MoSi2 in I4/mmm, decohesion at a (001) layer of germanium atoms substituting for silicon, C11b structure, 2.44 Ge per nm² or 1 per 4 primitive cells of the plane, neutral cell, cut between atomic planes 1.33 Å apart, with Si outermost on both sides by DFT (r2SCAN) (remark: not checked against measurements) → W_sep(with Ge) − W_sep(pure) per Ge atom for rigid cleavage -0.77 eV, peak tensile stress in unrelaxed cleavage 33.6 GPa, peak traction change Δσ_max/σ_max,0 relative to the pure crystal -5.0 %